DFT results

C54 TiGe2 [Fddd], (001) surface, 6.5 Å film
functional: r2SCAN meta-GGA
density of states within about 0.2 eV of the Fermi level: 0.988 states/eV per atom

MoTe$_{2}$ (molybdenum ditelluride) [P2$_{1}$/m, #11], isolated sheet, number of layers: 2
functional: r2SCAN+rVV10
density of states within about 0.2 eV of the Fermi level: 0.263 states/eV per atom